ferroelectric orthorhombic HfO2, Sc substitutional on Hf next to a Si substitutional on Hf
functional: PBE0
remark: the host may rearrange around Sc_Hf–Si_Hf(+2); the host may rearrange around Sc_Hf(+1)
binding energy Eb ((Sc_Hf-Si_Hf)^•• from Sc_Hf^• + Si_Hf^•, positive if bound): 0.25 eV

wurtzite GaN, C substitutional on Ga next to a P substitutional on N
functional: r2SCAN meta-GGA
remark: C_Ga–P_N(+1) can rearrange into a lower defect; C_Ga–P_N can rearrange into a lower defect
binding energy Eb ((C_Ga-P_N)^• from C_Ga^• + P_N^×, positive if bound): 1.59 eV

InGaZnO4 (P2/m, no. 10), Hf substitutional on In next to a Sn substitutional on Ga, ordered alloy structure
functional: HSE06 hybrid DFT
remark: Hf_In–Sn_Ga(+2) can rearrange into a lower defect
binding energy Eb (Fermi level at the valence band maximum, positive if bound): -0.10 eV
binding energy Eb (Fermi level in the middle of the gap, positive if bound): -0.10 eV
binding energy Eb (Fermi level at the conduction band minimum, positive if bound): -0.10 eV
binding energy Eb (neutral defects, positive if bound): -0.10 eV

argutite (GeO2), oxygen divacancy
functional: PBE0
binding energy Eb ((V_O-V_O)^•• from V_O^× + V_O^••, positive if bound): 1.92 eV
binding energy Eb ((V_O-V_O)^• from V_O^× + V_O^•, positive if bound): 1.71 eV
binding energy Eb ((V_O-V_O)^× from V_O^× + V_O^×, positive if bound): 1.19 eV